Calculated properties

1. Ag2Te2S in C2/m: r2SCAN+rVV10 shear modulus 8 GPa, Young's modulus 23 GPa
2. cubic perovskite BaTiO3: r2SCAN+rVV10 shear modulus 122 GPa, Young's modulus 301 GPa; vs measured: Young's modulus 120 GPa (cubic, ceramic, above Tc); BaTiO3 (tetragonal, P4mm): shear modulus 67 GPa (polycrystal, 293 K, isotropic average from single-crystal data)
3. Cu2Sc2O5 in Pna2_1: r2SCAN+U shear modulus 69 GPa, Young's modulus 182 GPa
4. Ta3Te2 in P4/nmm: r2SCAN+rVV10 shear modulus 22 GPa, Young's modulus 59 GPa
5. Ni3Rh2O6 in C2/m: r2SCAN+U shear modulus 83 GPa, Young's modulus 217 GPa
6. Zn2SiO5 in Imm2: r2SCAN meta-GGA shear modulus 32 GPa, Young's modulus 87 GPa
7. Y6HfN6F2 in R-3m: r2SCAN+rVV10 shear modulus 102 GPa, Young's modulus 248 GPa
8. LaAg5 in P6/mmm: DFT-LDA shear modulus 33 GPa, Young's modulus 89 GPa
9. Bi2Ge3O9 in P63/m: r2SCAN meta-GGA shear modulus 35 GPa, Young's modulus 85 GPa
10. ZnAl3GeN5 in P1: r2SCAN meta-GGA shear modulus 119 GPa, Young's modulus 299 GPa
11. MoSi63 in P-43m: r2SCAN meta-GGA shear modulus 64 GPa, Young's modulus 157 GPa
12. RbZr10O4N8 in P2_1/m: r2SCAN meta-GGA shear modulus 58 GPa, Young's modulus 153 GPa
13. YHf7S12 in C2/m: r2SCAN meta-GGA shear modulus 49 GPa, Young's modulus 122 GPa
14. BaRu2Ga6 in I4/mmm: r2SCAN meta-GGA shear modulus 45 GPa, Young's modulus 114 GPa
15. Ca2C3 in C2/m: r2SCAN meta-GGA shear modulus 45 GPa, Young's modulus 114 GPa
16. Se4O7 in P21: r2SCAN meta-GGA shear modulus 12 GPa, Young's modulus 29 GPa
17. Ni5CuZn2N in P4/mmm: r2SCAN meta-GGA shear modulus 64 GPa, Young's modulus 172 GPa
18. Cu2Se in P42_12: r2SCAN meta-GGA shear modulus 19 GPa, Young's modulus 46 GPa
19. Ti8Ir4PtAu3Zn2 in Amm2: r2SCAN meta-GGA shear modulus 63 GPa, Young's modulus 169 GPa
20. Cd7Te6S in R3m: r2SCAN meta-GGA shear modulus 14 GPa, Young's modulus 38 GPa
21. Na2BiS2 in P-1: r2SCAN+rVV10 shear modulus 12 GPa, Young's modulus 31 GPa
22. Fe2Al3 in C2/m: r2SCAN meta-GGA shear modulus 71 GPa, Young's modulus 181 GPa
23. LaPt in P63/mmc: DFT (PBEsol) shear modulus 25 GPa, Young's modulus 70 GPa
24. AgZn4S4Cl in P2_13: r2SCAN+rVV10 shear modulus 21 GPa, Young's modulus 53 GPa